vanadium ditelluride [R3m, no. 160] / HSE06+D3(BJ) (remark: without LO-TO splitting) / highest phonon wavenumber at q = 0 (without LO–TO splitting) 327 cm-1
Hf2MoSiC4 [P3m1, no. 156] / PET-OMAD-S (machine-learned potential) / lowest zone-center optical phonon frequency (negative if imaginary) 46.07 cm-1
W5Ti3 [P-4m2] / DFT-PBEsol / formation energy 0.1 eV per atom
cubic titanium trialuminide, uniaxially strained by -0.5% along [110] / PBEsol+DMFT / max. long-lived d moment (PM state) 0.177 μB / maximum equal-time d-shell moment 1.656 μB / quasiparticle mass enhancement 1.131
hexagonal Mn3Ge, (0001) in-plane biaxial strain of +1.6% / r2SCAN+rVV10 / DOS near EF (about ±0.2 eV) 0.747 states/eV per atom / spin polarization around the Fermi energy -38.59 % / largest local spin magnetic moment μ_spin 3.605 μB; vs measured: unstrained Mn3Ge (hexagonal, P63/mmc): ordered moment 2 μB (for Mn, neutron diffraction)
Sr2GeS4 [P21/m] / SevenNet-l3i5 (machine-learned potential) / formation energy -1.4 eV per atom
Hf2CoCuGe2 [P3m1, no. 156] / DFT-r2SCAN / formation energy -0.6 eV per atom
Sr6SeSTe4 [C2/m, no. 12] / optB88-vdW / calculated Eg (direct) 1.895 eV